[PBE] monoclinic ScGaAl2N4 (No. 6), (001) biaxial strain, ε = -1.6%: cell parameter a = 5.117 Å, unit cell dimension b = 3.192 Å, lattice constant c = 5.708 Å, ρ = 4.002 g/cm^3, average nearest-neighbor distance ⟨dNN⟩ = 1.919 Å, shortest center-to-vertex distance in the Sc coordination polyhedron = 2.019 Å
[PBEsol] W3MoO12 (P4), -2% uniaxial strain along [001]: mean atomic volume = 13.4 A^3/atom
[r2SCAN] tetragonal Ti2MnIr (No. 123), lattice parameters set to Ti2MnCo values: calculated E_gap = 0.00 eV
[PBEsol] HfTi3O8 (P2), -2% uniaxial strain along [001]: mean atomic volume = 10.6 A^3/atom
[PBEsol] rhombohedral LiAgCl2 (No. 166): calculated E_gap = 2.44 eV
[PBE] orthorhombic CrNbO4 (No. 65): cell parameter a = 6.514 Å, unit cell dimension b = 6.630 Å, lattice constant c = 3.056 Å, ρ = 5.257 g/cm^3, average nearest-neighbor distance ⟨dNN⟩ = 1.993 Å, shortest center-to-vertex distance in the Nb coordination polyhedron = 1.986 Å
[r2SCAN+D3(BJ)] monoclinic W2Mo2S7Se (No. 6): shortest center-to-vertex distance in the S coordination polyhedron = 2.395 Å, longest S bond length in the first coordination shell = 2.414 Å
[PET-OMat-S+D3(BJ) (machine-learned potential)] hexagonal Ga2AlN3 (No. 186): mean atomic volume = 11.1 A^3/atom
[r2SCAN+D3(BJ)] trigonal SnPtS4 (No. 156): cell parameter a = 3.594 Å, lattice constant c = 11.28 Å, ρ = 5.817 g/cm^3, average nearest-neighbor distance ⟨dNN⟩ = 2.474 Å
[PBE+D3(BJ)] hexagonal SnWS4 (No. 187): calculated E_gap = 0.00 eV
[rev-vdW-DF2] orthorhombic WMo3Te8 (No. 25), -1% axial strain in the [100] direction: mean atomic volume = 25.2 A^3/atom
[PET-OMat-S (machine-learned potential)] monoclinic TaNb3N4 (No. 5), C2 configuration, 38% heteroatomic pairs: formation energy from the elements = -1.16 eV atom⁻¹
[PET-OMat-S (machine-learned potential)] In5BN6 (P31m): K0 = 138 GPa
[PET-OMAD-S (machine-learned potential)] tetragonal Ca2Pb3Sn3 (No. 115), (001) biaxial strain, ε = -1.5%: strain energy per atom = 1.786 meV/atom, mean in-plane normal stress in the tension-positive convention = -0.754 GPa
[WC] orthorhombic Ru3Co (No. 25): net magnetic moment μ = 0.10 μB per atom
[MACE-MPA-0 (machine-learned potential)] orthorhombic VMnB4 (No. 47), (100) biaxial strain, ε = -2.4%: mean atomic volume = 7.3 A^3/atom
[PET-OMat-S (machine-learned potential)] tetragonal Y2MnFePb2 (No. 115): elastic constant C44 = 10.24 GPa
[LAK] orthorhombic KYHf2O6 (No. 38): calculated E_gap = 4.68 eV
[PET-MAD-S 1.6 (machine-learned potential)] rhombohedral CdZnS2 (No. 160): mean atomic volume = 22.4 A^3/atom
[vdW-DF-cx] tetragonal MgPbO2 (No. 99) (remark: without LO-TO splitting): highest optical phonon frequency at Γ = 535 cm-1
[revTPSS] tetragonal Ta2Nb2CN3 (No. 123), at a pressure of 2 GPa: DOS near EF (about ±0.2 eV) = 0.463 states/eV per atom
[SevenNet-l3i5 (machine-learned potential)] tetragonal LiCu2Zn (No. 123): frequency of the lowest Γ-point optical mode (negative values denote imaginary frequencies) = 138.4 cm-1
[PBE] Ca2SbI (P3m1): calculated minimum direct band gap = 1.960 eV
[PET-OMat-S (machine-learned potential)] rhombohedral CrFeCo4Ge2 (No. 166): formation energy from the elements = -0.14 eV atom⁻¹
[PBEsol] hexagonal Ti6VSiC4 (No. 187), +3% equibiaxial strain in (10-10), other strain components zero (remark: doubtful): strain energy per atom = 25.91 meV/atom
[MACE-MPA-0 (machine-learned potential)] cubic Y2ZnSe4 (No. 227): formation energy from the elements = -1.52 eV atom⁻¹
[PBEsol] monoclinic TaW2Mo2 (No. 8): shortest center-to-vertex distance in the Ta coordination polyhedron = 2.750 Å, longest Ta bond length in the first coordination shell = 2.771 Å
[PBEsol+D3] orthorhombic AuInSSe (No. 24) (remark: doubtful: it includes the strain energy of another functional's geometry): formation energy from the elements = -0.27 eV atom⁻¹
[PBE] monoclinic Pt2CoNiSi4 (No. 6), at a pressure of 12 GPa: cell parameter a = 5.262 Å, unit cell dimension b = 3.410 Å, lattice constant c = 5.765 Å, ρ = 9.955 g/cm^3, average nearest-neighbor distance ⟨dNN⟩ = 2.314 Å, mean Co-site bond distance (CN = 10) = 2.517 Å
[PBEsol] α-LiAlO2 (R-3m), +0.5% uniaxial strain along [0001]: strain energy per atom = 0.089 meV/atom, uniaxial stress σ (positive in tension) = 1.264 GPa
[GLLB-SC] monoclinic Ta3VO10 (No. 6), (001) biaxial strain, ε = +3.6% (remark: doubtful): hole effective mass (harmonic mean over directions) = 3.240 m₀
[revTPSS] W3Ru2Si10 (C2/m) (remark: doubtful: it includes the strain energy of another functional's geometry): formation energy from the elements = -0.47 eV atom⁻¹